[r²SCAN] WMo6 (space group R-3m, #166): resistivity from phonons at 300 K (in the basal plane) = 6.028 μΩ cm, resistivity from phonons at 300 K (along c) = 6.213 μΩ cm, electron-phonon coupling constant λ = 0.390, electrons' mean free path at 300 K = 13.03 nm